Computed values

Crystal; Space group; Case; Theory; Remark; Result
bare (111)-oriented Cu2O surface; -; ordered monolayer of the sulfonic acid C10H5F17O3S (R-SO3H → RSO3* + H*, R = 1H,1H,2H,2H-perfluorodecyl, H* on a surface anion), 2.15 molecules per nm², 2 per cell; r2SCAN+rVV10 on rev-vdW-DF2 geometries; "this kind of calculation missed its lab check; such changes were mostly too negative; a non-stoichiometric surface may be more stable; includes a rearrangement of the surface"; Φ_coated − Φ_uncoated (step in E_vac at zero band bending) -0.02 eV
the gas-phase ion-pair formation e⁻ + Hf(iPr)(OMe)3 → Hf(OMe)3⁺ + iPr⁻ + e⁻; -; -; PBE0-D3(BJ)//ωB97X-D3(BJ); not checked against measurements; thermochemical threshold at 0 K 9.19 eV
reaction MoI4* + H* → MoI3* + HI* on Si-terminated Mo3Si(110); -; -; r2SCAN+rVV10//rev-vdW-DF2; this method puts whole depositions too far uphill; surface reaction energy ΔE, each adsorbate in its own cell 0.17 eV
Pt_3 cluster adsorbed on Pt(111); -; lowest form found, unreacted with the surface; GGA-PBEsol; "the same calculation in r2SCAN+rVV10 missed its lab check; the program warned about an electronic state"; E_bind per atom, free-atom reference (positive = stable) 5.41 eV
InGaZnO4; P2/m; vacancy of Zn, Ga and Zn ordered in rows, charge +1, spin 1/2, about C1 symmetry, nucleus: In with 6 O at 2.15 to 2.23 Å, 4.69 Å from the atom with the most spin; r2SCAN on HSE06 geometries; the state is in doubt; "quadrupolar coupling constant CQ of ¹¹⁵In 184 MHz; Voronoi spin population of the atom 0.000 electrons"
Ru substituting for Co at the Σ11 (113)[1-10] symmetric tilt grain boundary in fluorite CoSi2; -; 1.07 solute atoms per nm²; r2SCAN + Landauer transport; "this method missed its lab check on pure metals' clean boundaries; may not be converged"; "excess specific resistance relative to the clean boundary -0.23 fΩ m²; RA product 1.75 fΩ m²; average probability of electron reflection 58.4 %; conductance per area from the Landauer formula 0.3334 ×10¹⁵ S/m²"
hafnium zirconium oxide (HfZrO4); Pc; Ti at the Hf position (TiHf), polar orthorhombic phase, Hf and Zr in alternate (001) planes, charge +1, spin 1/2, about C1 symmetry, nucleus: Ti with 7 O at 1.89 to 2.30 Å, part of the defect, 2.14 Å from the atom with the most spin; DD-PBE0 on HSE06 geometries; "transition-metal guests' couplings missed their lab check; a lower, rearranged state exists; the orbital term is left out, and may be large"; axial component of the ⁴⁷Ti hyperfine tensor, (A∥ − a_iso)/2 -0.24 MHz
Si; Fd-3m; periodically ordered alloy containing 1 Sn_Si per 8 Si lattice sites, neutral Si7Sn cell of symmetry P-43m, in shear on (111) along [11-2], other stresses relaxed; r²SCAN; -; "true shear stress at a shear strain of 21% 6.76 GPa; true shear stress at a shear strain of 24.5% 7.09 GPa; true shear stress at a shear strain of 28% 7.32 GPa; true shear stress at a shear strain of 31.5% 7.39 GPa; true shear stress at a shear strain of 35% 7.15 GPa"